DFT results

Calculations on the gas-phase dissociative ionization e⁻ + CHF2CH2 → CH2=CF2 + H⁺ + 2 e⁻ (parent molecule: 2,2-difluoroethyl radical) with CCSD(T)//ωB97X-D3(BJ) (remark: not checked against measurements) yield a thermochemical threshold energy at 0 K of 15.11 eV.

With B2GP-PLYP-D3(BJ)//ωB97X-D3(BJ), we obtain for the gas-phase dissociative ionization e⁻ + SnH3(NHtBu) → SnH2(NHtBu)⁺ + H + 2 e⁻ (remark: not checked against measurements) a thermochemical threshold energy at 0 K of 9.43 eV.

Calculations on the gas-phase dissociative electron attachment e⁻ + GaH(NMe2)2 → Ga(NMe2)2 + H⁻ with ωB97M-V//ωB97X-D3(BJ) (remark: not checked against measurements) yield a thermochemical threshold energy at 0 K of 2.74 eV.

Calculations on the gas-phase dissociative ionization e⁻ + SiF3(dmp) → SiF2(dmp)⁺ + F + 2 e⁻ (dmp: 3-dimethylaminopropyl) with PBE0-D3(BJ)//ωB97X-D3(BJ) (remark: not checked against measurements) yield a thermochemical threshold energy at 0 K of 11.09 eV.